First-principles data

Crystal, Symmetry, Theory, Mean K–neighbor distance (11 nearest neighbors) [angstrom]
K2NbCl2Br4, C2/m, r2SCAN, 3.595